First-principles data

Task: estimate the r²SCAN+U result for rhombohedral molybdenum oxide (Mo2O3) (#167).
Answer: energy gain ΔE of the spin-spiral (SS) state vs. the lowest collinear state 0.0 meV per magnetic atom, magnitude of the spin-spiral wave vector q 0 ° per nm, angular deviation δθ from collinearity for the nearest twisted spin pair in the magnetic spiral 0.00 deg and share of the cost of twisting the spins removed by exchange frustration 0.00 %

Q: What does r²SCAN+U give for Sr2AgCu2V3O12 (I41/a)?
A: The energy gain ΔE of the spin-spiral (SS) state vs. the lowest collinear state is 0.0 meV per magnetic atom, the magnitude of the spin-spiral wave vector q is 0 ° per nm and the angular deviation δθ from collinearity for the nearest twisted spin pair in the magnetic spiral is 0.00 deg.